Computed values

the aqueous conversion of [VO(C2H5O7P2)(OH)(H2O)2]²⁻ (distorted octahedral, doublet, ligand bound by 2 phosphoryl O, protonated at alcohol O and phosphoryl O) to [VO(C2H5O7P2)(OH)(H2O)]²⁻ (square pyramidal, doublet, ligand bound by 2 phosphoryl O, protonated at alcohol O and phosphoryl O), balanced by liquid water; ligand, in any protonation state: 1-hydroxyethane-1,1-diphosphonate by PBE0-D3(BJ)/SMD//B3LYP-D4 with no outer waters (remark: not checked against measurements) -> standard Gibbs energy change at 25 °C -0.1 kJ/mol
the aqueous conversion of [TiCl(OH)(H2O)4]⁺ (octahedral, doublet) to [TiCl(OH)(H2O)3]⁺ (trigonal bipyramidal, doublet), balanced by liquid water by r2SCAN-D4/SMD//B3LYP-D4 with no outer waters (remark: not checked against measurements) -> standard Gibbs energy change at 25 °C 19.3 kJ/mol
aqueous conversion of [Sn(NH2OH)(OH)(H2O)2]⁺ (distorted seesaw, singlet, ligand bound by 1 O on N, protonated at amine N) to [Sn(NH2OH)(OH)(H2O)]⁺ (trigonal pyramidal, singlet, ligand bound by 1 O on N, protonated at amine N), balanced by liquid water; ligand, in any protonation state: hydroxylamine by r2SCAN-D4/SMD//B3LYP-D4 with no outer waters (remark: not checked against measurements) -> standard Gibbs energy change at 25 °C -1.4 kJ/mol
aqueous conversion of [Zr(C4H2O4)(OH)2(H2O)2] (distorted octahedral, singlet, ligand bound by 2 carboxyl O) to [Zr(C4H3O4)(OH)3(H2O)2] (octahedral, singlet, ligand bound by 1 carboxyl O, protonated at carboxyl O), balanced by liquid water; ligand, in any protonation state: maleate by ωB97M-V/SMD//B3LYP-D4 with no outer waters (remark: not checked against measurements) -> standard Gibbs energy change at 25 °C 9.6 kJ/mol
the aqueous conversion of [VCl2(OH)2(H2O)2]⁻ (octahedral, triplet) to [VCl2(OH)2(H2O)]⁻ (trigonal bipyramidal, triplet), balanced by liquid water by LC-ωPBE-D3(BJ)/SMD//B3LYP-D4 with no outer waters (remark: not checked against measurements) -> standard Gibbs energy change at 25 °C -10.4 kJ/mol
aqueous conversion of [Sr(NO3)(OH)(H2O)6] (distorted dodecahedral, singlet, ligand bound by 1 O) to [Sr(NO3)(OH)(H2O)5] (capped trigonal prismatic, singlet, ligand bound by 1 O), balanced by liquid water; ligand, in any protonation state: nitrate by PBE0-D3(BJ)/SMD//B3LYP-D4 with no outer waters (remark: not checked against measurements) -> standard Gibbs energy change at 25 °C -12.8 kJ/mol
the aqueous conversion of [Co(C2HO4)(H2O)5]²⁺ (octahedral, singlet, ligand bound by 1 carboxyl O, protonated at carboxyl O) to [Co(C2H2O4)(OH)(H2O)3]²⁺ (octahedral, quintet, ligand bound by 2 carboxyl O, protonated at carboxyl O ×2), balanced by liquid water; ligand, in any protonation state: oxalate by ωB97M-V/SMD//B3LYP-D4 with no outer waters (remark: not checked against measurements) -> standard Gibbs energy change at 25 °C 50.2 kJ/mol
the aqueous conversion of [Cd(C3H4N2)2(H2O)4]²⁺ (octahedral, singlet, ligand bound by 2 ring N, protonated at ring N ×2) to [Cd(C3H4N2)2(H2O)3]²⁺ (trigonal bipyramidal, singlet, ligand bound by 2 ring N, protonated at ring N ×2), balanced by liquid water; ligand, in any protonation state: imidazole by ωB97M-V/SMD//B3LYP-D4 with no outer waters (remark: not checked against measurements) -> standard Gibbs energy change at 25 °C 5.9 kJ/mol
aqueous conversion of [Ce(C4H2O4)(H2O)8]⁺ (capped square antiprismatic, doublet, ligand bound by 1 carboxyl O) to [Ce(C4H2O4)(H2O)7]⁺ (dodecahedral, doublet, ligand bound by 1 carboxyl O), balanced by liquid water; ligand, in any protonation state: maleate by LC-ωPBE-D3(BJ)/SMD//B3LYP-D4 with no outer waters (remark: not checked against measurements) -> standard Gibbs energy change at 25 °C -12.2 kJ/mol
aqueous conversion of [Y(C2O4)(OH)(H2O)5] (dodecahedral, singlet, ligand bound by 2 carboxyl O) to [Y(C2O4)(OH)(H2O)4] (pentagonal bipyramidal, singlet, ligand bound by 2 carboxyl O), balanced by liquid water; ligand, in any protonation state: oxalate by ωB97M-V/SMD//B3LYP-D4 with 12 explicit outer waters and a learned potential's vibrations (remark: not checked against measurements; unsure by about 10 kJ/mol) -> standard Gibbs energy change at 25 °C 4.0 kJ/mol
aqueous conversion of [Pb(C6H4O7)(H2O)]²⁻ (distorted seesaw, singlet, ligand bound by 1 alcohol O and 2 carboxyl O) to [Pb(C6H4O7)]²⁻ (trigonal pyramidal, singlet, ligand bound by 1 alcohol O and 2 carboxyl O), balanced by liquid water; ligand, in any protonation state: citrate by LC-ωPBE-D3(BJ)/SMD//B3LYP-D4 with no outer waters (remark: not checked against measurements) -> standard Gibbs energy change at 25 °C -6.1 kJ/mol
aqueous conversion of [Ni(CH2N5)2(OH)(H2O)3]⁻ (octahedral, triplet, ligand bound by 2 ring N) to [Ni(CH2N5)2(OH)(H2O)2]⁻ (square pyramidal, triplet, ligand bound by 2 ring N), balanced by liquid water; ligand, in any protonation state: 5-aminotetrazolate by ωB97M-V/SMD//B3LYP-D4 with no outer waters (remark: not checked against measurements; a species may have a lower form) -> standard Gibbs energy change at 25 °C 0.4 kJ/mol